Calculated properties

B3LYP-D4/C-PCM with 12 explicit outer waters gives [Ba(OH)(H2O)7]⁺(aq) (CN 8 dodecahedron, mult. = 1) an average barium–hydroxide bond distance of 2.719 Å, a d_avg(Ba–OH₂) of 2.895 Å, a number of H-bonds donated to outer-shell waters of 13 and a number of H-bonds accepted from outer-shell waters of 7.